AgCd2GaSe4 (I-42m, No. 121), electrons; PBEsol on HSE06 bands; drift mobility at 300 K: 1100 cm²/(V s); weighted mobility at 300 K: 45 cm²/(V s); diffusion coefficient at 300 K: 28 cm²/s; momentum relaxation time at 300 K: 80 fs; acoustic branches share of resistance to nearest 5 percent: 0.00; conductivity mass at 300 K: 0.13 m_e
thallium(I) oxide (R-3m, No. 166), holes; HSE06 + spin-orbit coupling; Seebeck coefficient at 300 K (doping 1e+18 per cm³): 580 μV/K; Seebeck coefficient at 300 K (doping 1e+19 per cm³): 382 μV/K; Seebeck coefficient at 300 K (doping 1e+20 per cm³): 190 μV/K; Seebeck coefficient at 300 K (doping 1e+21 per cm³): 55 μV/K
La3NiInS7 (P63); r²SCAN and HSE06; elastic constant (C11): 95.8 GPa; elastic constant (C12): 30.7 GPa; elastic constant (C13): 42.3 GPa; elastic constant (C33): 79.2 GPa; elastic constant (C44): 28.5 GPa
potassium monofluorophosphate (Pnma, No. 62); r2SCAN; highest phonon frequency: 1231 cm-1; highest longitudinal phonon frequency at gamma: 1231 cm-1; mean phonon frequency: 368 cm-1; Debye temperature of the mean phonon frequency: 705 K; widest phonon gap: 272 cm-1; zero point energy: 68.4 meV/atom
Heusler SmAg2In; r2SCAN; rms displacement along one axis at 298 K (Sm): 0.106 Å; rms displacement along one axis at 298 K (Ag): 0.136 Å; rms displacement along one axis at 298 K (In): 0.101 Å
ZnSO4·H2O (C2/c); r2SCAN; vibrational free energy (50 K): 139 meV/atom; vibrational free energy (100 K): 138 meV/atom; vibrational free energy (200 K): 131 meV/atom; vibrational free energy (298 K): 118 meV/atom; vibrational free energy (600 K): 51 meV/atom; vibrational free energy (1000 K): -84 meV/atom
TiMnIrSn (F-43m), at 600 K; r2SCAN; frequency below which heat is carried in 100 nm grains (50%): 44 cm-1; frequency below which heat is carried in 100 nm grains (90%): 147 cm-1
Sr5CaO6 (C2/m, No. 12); r2SCAN; highest polar longitudinal frequency: 488 cm-1
Ag2HgSnSe3S (Cm, No. 8); r²SCAN+rVV10; nearest neighbours (Sn–S): 2.42 Å; nearest neighbours (Ag–S): 2.48 Å; nearest neighbours (Sn–Se): 2.55 Å; nearest neighbours (Hg–Se): 2.64 Å
KGeON (Pca21, No. 29), at T = 300 K; r2SCAN; lattice thermal conductivity: 4.1 W/(m K); isotopically pure lattice thermal conductivity: 4.2 W/(m K); lattice thermal conductivity in 100 nm grains: 2.8 W/(m K); lattice thermal diffusivity: 2.0 mm²/s; isochoric heat capacity: 2.10 MJ/(m³ K); heat capacity weighted anharmonic linewidth percent of frequency: 2.1
CaB2O(OH)6·2H2O (P-1), electrons; r²SCAN + spin-orbit coupling; highest power factor over relaxation time (300 K): 3.1 ×10¹⁰ W/(m K² s); highest power factor over relaxation time (600 K): 8.5 ×10¹⁰ W/(m K² s); highest power factor over relaxation time (900 K): 15 ×10¹⁰ W/(m K² s)
2H-Ge0.5Si0.5; r2SCAN; formation energy: 0.0 eV/atom